When BPO4 [P2/c] is calculated with r2SCAN meta-GGA, the position of the strongest infrared absorption line in the range 770 to 1250 cm⁻¹ is 1076 1/cm, the fraction of the full-spectrum IR intensity in the strongest line between 770 and 1250 cm⁻¹ is 14 %, the IR intensity of the strongest mode between 770 and 1250 cm⁻¹ is 884 km/mol per formula unit and the volume-normalised total infrared band strength in the range 770–1250 cm⁻¹ is 86.02 km/mol per Å³.
We ran r2SCAN+rVV10 on P2TeO7 [P-1] and found that its position of the strongest infrared absorption line in the range 770 to 1250 cm⁻¹ is 954 1/cm, its fraction of the full-spectrum IR intensity in the strongest line between 770 and 1250 cm⁻¹ is 22 %, its IR intensity of the strongest mode between 770 and 1250 cm⁻¹ is 2407 km/mol per formula unit and its volume-normalised total infrared band strength in the range 770–1250 cm⁻¹ is 63.66 km/mol per Å³.